Task: estimate the finite-field PBEsol result for those unreacted O-H bonds that were held in place (2 per cell) around the step O-H* + TiCl4 → O-TiCl3* + HCl on hydroxylated monoclinic HfO2(-111), with 2.3 terminal OH and 2.3 bridging OH per nm² (1.3 nm² cell) (remark: not checked against measurements; each bond is taken as a local mode).
Answer: summed IR stretch intensity (before the step, E ⊥ surface) 20 km/mol

Q: What does finite-field PBEsol give for those unreacted Ge-H bonds that were held in place (9 per cell) around the step PH3(g) → PH2* + H* (at two bonded surface atoms (bare Ge and bare Ge)) on otherwise H-covered Ge(110) (1.4 nm² cell) (remark: not checked against measurements; another conformer than in r2SCAN+rVV10; each bond is taken as a local mode)?
A: The summed IR stretch intensity (before the step, E ⊥ surface) is 133 km/mol.